Compound & Space group & System & Functional & Remark & Isotropic ¹¹B hyperfine coupling constant [MHz] & Axial part b of the boron-11 hyperfine tensor (where A∥ = a + 2b) [MHz] & C_Q(¹¹B) [MHz] & Integrated spin magnetization in the atom's Voronoi volume [electrons] \\
\hline
BN & F-43m & Mg_B defect, charge +1, spin 1, about C3v symmetry, nucleus: B with 4 N at 1.51 to 1.58 Å, 1.51 Å from the atom with the most spin, mean of 3 alike & DD-PBE0 on HSE06 geometries & probably depends on the cell's size & -6.66 & 0.51 & -0.29 & -0.004 \\